Formula; Symmetry; Method; Largest persistent d-electron local moment in the paramagnet [Bohr magnetons]; Largest equal-time local magnetic moment of any d shell [Bohr magnetons]; Ratio of the quasiparticle effective mass to the band mass
Sc4FeTe; C2/c; PBEsol+DMFT; 0.073; 1.738; 1.020